Task: estimate the r²SCAN+rVV10 result for a neutral Sb atom on Si's site in clean Si(001)-2×1, with its top two layers of Ge (2.36 nm² cell) (remark: includes a rearrangement of the surface).
Answer: mean length of the Sb atom's bonds to the host (in the third atomic layer (under a dimer row)) 2.71 Å

Task: estimate the r²SCAN+rVV10 result for a neutral Sb atom on Si's site in clean Si(001) 2×1 surface, four-dimer cell (1.18 nm² cell).
Answer: avg. Sb-host bond length (top atomic layer) 2.62 Å, average Sb–host bond length for Sb in the second atomic layer 2.59 Å, mean length of the Sb atom's bonds to the host (in the third atomic layer (between the dimer rows)) 2.59 Å, mean length of the Sb atom's bonds to the host (in the third atomic layer (under a dimer row)) 2.77 Å, mean length of the Sb atom's bonds to the host (in the fourth atomic layer (between the dimer rows)) 2.58 Å and mean length of the Sb atom's bonds to the host (in the fourth atomic layer (under a dimer row)) 2.56 Å